DFT results

[DFT-r2SCAN] orthorhombic TaW2Mo(112) surface (Pmma): work function = 4.72 eV
[r²SCAN+rVV10] tetragonal BaBeSi2S6 (I4/mcm): calculated band gap = 3.55 eV
[DFT-r2SCAN] zinc-blende germanium carbide(211) surface (F-43m) (remark: may be polar): surface energy = 2.61 J/m²
[DFT-HSE06] tetragonal Ra2SnO4 (I4/mmm): calculated least direct gap = 4.22 eV
[r²SCAN+U] cubic manganese chromite(100) surface (Fd-3m): surface energy = 1.52 J/m²
[r²SCAN+rVV10] tetragonal NaAlGeSe4 (I-4): density = 3.83 g/cm³, energy above competing phases = 24 meV/atom, cohesive energy = 3.63 eV/atom
[the study of a defect in HSE06 (with r²SCAN's lattice and size correction)] LaTiTaO6 (P312), interstitial H: interstitial hydrogen's donor level below the conduction-band bottom, by HSE06 = 1.08 eV, defect's acceptor level by HSE06, above the valence-band top = 4.92 eV, defect's deepest level by HSE06, from the nearer band edge = 1.08 eV, formation energy of interstitial H⁺ at the valence-band top, from H2 gas, by HSE06 = -2.80 eV
[DFT-r2SCAN] rhombohedral Co3Ga3Ge (R-3m): largest atomic moment = 0.60 μB, magnetisation = 0.21 T, size of the spin polarisation at Fermi level = 22 %, lead of parallel spins over the best other order = 12 meV per magnetic atom